Computed values

| Compound | Symmetry | System | Functional | Remark | Result |
|---|---|---|---|---|---|
| orthorhombic ordered Mn<sub>2</sub>Ga<sub>0.5</sub>Al<sub>0.5</sub>(100) surface | Cmmm, no. 65 | 7.8 Å film | HISS | - | calculated band-gap energy 0.00 eV |
| cadmium(II) oxide | - | (101) surface slab, about 10 Å thick, with Hg for the outermost Cd | DFT-HSE06 | - | electron affinity (EA) 4.52 eV |
| tetragonal Ca<sub>2</sub>ZrPd<sub>9</sub> | P4/mmm, no. 123 | neutral Pd self-interstitial, 24-atom cell, from the pure elements | r2SCAN+SOC | doubtful: it includes the strain energy of another functional's geometry | formation energy E<sub>f</sub> 2.07 eV |
| Ga2Ge2O7 | P21/c | - | MACE-MPA-0 (machine-learned potential) | - | lowest ω<sub>opt</sub>(Γ) (< 0 if imaginary) 52.65 1/cm |
| tetragonal PuRu<sub>2</sub>Si<sub>2</sub> | I4/mmm, no. 139 | La atom occupying a Pu lattice site, 1 in 5 | DFT-PBEsol | - | energy of substitution -0.43 eV |
| MgNi4Ag4 | I4/mmm | - | EAM (force field) | - | V/N 15.4 Å3/atom |
| orthorhombic BaAsF(001) surface | Cmcm, no. 63 | 10.8 Å film | DFT-HSE06 | - | calculated band-gap energy 0.00 eV |
| hexagonal Ta<sub>2</sub>CN | P-6m2, no. 187 | neutral C vacancy, 36-atom cell | DFT-r2SCAN | - | average outward breathing displacement of the defect's nearest neighbours 0.040 Å; displacement d<sub>max</sub> of the most displaced host atom 0.042 Å |
| orthorhombic SrCaAuAl(110) surface | Amm2, no. 38 | 10.9 Å film | DFT-PBEsol | - | N(E) within ~0.2 eV of E<sub>F</sub> 0.786 states/eV per atom |
| tetragonal TiVAs(100) surface | P4/nmm, no. 129 | 10.6 Å film | DFT (LDA) | - | N(E) within ~0.2 eV of E<sub>F</sub> 0.906 states/eV per atom |
| rhombohedral SrNi<sub>4</sub>O<sub>8</sub> | R-3m, no. 166 | B atom occupying an O lattice site (site 1 of 2), 1 in 16 | DFT-r2SCAN | - | N(E) within ~0.4 eV of E<sub>F</sub> 0.286 states/eV per atom; spin polarisation of the electronic states near the Fermi level 88.23 %; M<sub>tot</sub> per cell 9 μB; largest atomic spin magnetic moment 1.395 μB |
| wolframite-type scandium orthotantalate | P2/c, no. 13 | Se atom occupying a Sc lattice site, 1 in 4 | DFT-r2SCAN | - | calculated maximum bandgap in the neighbourhood of the Fermi energy 1.756 eV; calculated energy of the lowest unoccupied state relative to the highest occupied state 1.044 eV |